First-principles data

O-site C near the a-Al2O3/a-In3GaZn2O8 interface, 5.3 Å from interface 1 on the amorphous In3GaZn2O8 side | HISS (remark: one site in one model; one charge is only metastable; includes a wider rearrangement of the stack; an unsure charge correction; the same calculation in HSE06 missed its lab check) | Et − Ev (+6/+5), a-In3GaZn2O8 5.90 eV
near-interface C_O plus H in an a-HfO2/a-In3GaZn2O8 stack, 6.4 Å from interface 2 on the amorphous In3GaZn2O8 side | TASK (remark: one site in one model; a metastable level in HSE06; the glass itself may hold the carrier; the passivant doesn't stay bonded at the defect; includes a wider rearrangement of the stack; the same calculation in HSE06 missed its lab check) | Et − Ev (+6/+5), a-In3GaZn2O8 0.47 eV